{"compound": "PdSnF6", "space_group": "R-3", "system": "+1.5% biaxial strain in the (0001) plane", "method": "DFT-PBEsol", "remark": "without LO-TO splitting", "ω_max(Γ) [cm-1]": 509}
{"compound": "monoclinic AgAuS", "space_group": "P21/m", "system": "ε_biax = +2% in the (100) plane", "method": "r²SCAN+D3(BJ)", "remark": "without LO-TO splitting", "ω_max(Γ) [cm-1]": 323}
{"compound": "rhombohedral PtSe", "space_group": "R3m", "method": "DFT (r2SCAN)", "remark": "without LO-TO splitting", "ω_max(Γ) [cm-1]": 236}
{"compound": "hexagonal VSe", "space_group": "P63/mmc", "system": "under uniaxial strain of -1% in the [0001] direction", "method": "hybrid DFT (HSE06)", "remark": "not the ground state; without LO-TO splitting", "ω_max(Γ) [cm-1]": 268}